Calculated properties

C2H4* ⟶ CH2CH* + H* at the Si-terminated (011) facet of RhSi (MnP structure type, lattice constants b < a < c)
functional: harmonic transition-state theory on r2SCAN+rVV10//rev-vdW-DF2
remark: the same calculation in rev-vdW-DF2 missed its lab check on barriers
log10 of the forward rate constant in s⁻¹ (200 °C): 4.8
log10 of the forward rate constant in s⁻¹ (300 °C): 6.2
log10 of the forward rate constant in s⁻¹ (400 °C): 7.2
log10 of the backward rate constant in s⁻¹ (300 °C, per site at unit coverages): 7.2
log10 of the reaction probability per collision from the gas (300 °C): -1.0

zinc-blende gallium(III) antimonide, substitutional Si on the Ga site (SiGa)
functional: DD-RSH-CAM
distance from the Si atom to its nearest neighbour, Sb (charge +1): 2.60 Å
displacement of the Si atom from the lattice site (charge +1): 0.00 Å

gaseous ZnCl(OEt), name: chloro(ethoxo)zinc
functional: ωB97M-V//ωB97X-D3(BJ)
change in the cation's energy on relaxing from the neutral's geometry: -0.29 eV

InGaZnO4 (amorphous, quench rate = 270 K/ps), In atom (bonded to 5 O and 1 H; to 5 O without the defect; 2.24 Å from the defect) at interstitial H (charge -1; as H on metal; nearest metals Ga at 1.6 Å, Ga at 2.2 Å, In at 2.2 Å, Ga at 2.8 Å and Zn at 3.0 Å)
functional: HSE06 on r2SCAN geometries
remark: such values missed their lab check, which had only other elements; a learned potential made the glass; usually not the lowest form at this charge
quadrupole coupling C_Q of ¹¹⁵In: -246 MHz